Simulation summary

Q: What does LDA give for Ti-site Sc in TiNi2ZnAl4 [I4/mmm, tetragonal] (1/4 substitution)?
A: The DOS within ~0.4 eV of E_F is 0.442 states/eV per atom.

Q: What does r2SCAN give for Sr4Ag6AlGaSn8 [I-42m, tetragonal]?
A: The volumetric mass density is 6.701 g/cc, the average nearest-neighbor distance is 2.915 Å, the a is 6.439 Å, the unit-cell parameter c is 24.44 Å, the mean bond length at the Al site for 4-fold coordination is 2.805 Å and the mean bond length at the Ga site for 4-fold coordination is 2.812 Å.

Task: estimate the PBEsol result for an YInSn(11-20) slab [P3m1, trigonal] (9.1 Å slab) (remark: doubtful).
Answer: DOS within ~0.2 eV of E_F 0.281 states/eV per atom

Task: estimate the MS-PBEl result for Sr3Zn6Ga3PbGe2 [Fmm2, orthorhombic] (remark: doubtful: it includes the strain energy of another functional's geometry).
Answer: formation enthalpy -0.36 eV per atom

Task: estimate the PBEsol result for Ru-site Pt (4-fold site) in MgRu6As4 [P-6m2, hexagonal] (1/18 substitution).
Answer: ΔE_sub -0.45 eV

Q: What does PBEsol give for Ge-site Al in Ti2GeO6 [C2/c, monoclinic] (1/4 substitution)?
A: The ΔE_sub is -0.79 eV.

Q: What does LDA give for a neutral In interstitial in In3AlAs4 [P-4m2] (32-atom cell, from the pure elements) (remark: doubtful: it includes the strain energy of another functional's geometry)?
A: The ΔE_f is 2.50 eV.

Q: What does r2SCAN give for a neutral H interstitial in VNbCSn [P-3m1, trigonal] (32-site supercell)?
A: The largest displacement magnitude among host-lattice atoms is 0.134 Å.

Task: estimate the r2SCAN result for Mg3Y3PtPd2 [P31m, trigonal].
Answer: DOS within ~0.4 eV of E_F 0.682 states/eV per atom

Task: estimate the HSE06 result for the (11-20) surface of Cd3Hg2Se5 [R3m] (8.6 Å film).
Answer: calculated bandgap energy 1.74 eV

Task: estimate the PBEsol result for Pd-site In in Pd2Sn3 [P63/mmc, hexagonal] (1/12 substitution).
Answer: DOS within ~0.4 eV of E_F 0.382 states/eV per atom

Task: estimate the LDA result for a two-dimensional structure of Na2H6PtO6 [P-3, trigonal] (1L) (remark: doubtful: it includes the strain energy of another functional's geometry).
Answer: formation enthalpy -1.28 eV per atom

Q: What does PBEsol give for a neutral Zr-on-Ti antisite (7-fold site) in ZrTiSiGe [Pm] (32-atom cell, from the pure elements)?
A: The ΔE_f is -0.40 eV.

Task: estimate the PBEsol result for a La3CrAl3Ge2(10-10) slab [P-62m, hexagonal] (12.4 Å slab).
Answer: work function 2.78 eV

Q: What does HSE06 give for La2RhPdGe4 [Amm2, orthorhombic] (remark: doubtful: it includes the strain energy of another functional's geometry)?
A: The formation enthalpy is -0.99 eV per atom.

Q: What does PBEsol give for a Zr6N5O(010) slab [C2/m, monoclinic] (4.8 Å slab)?
A: The surface energy is 3.19 J/m^2.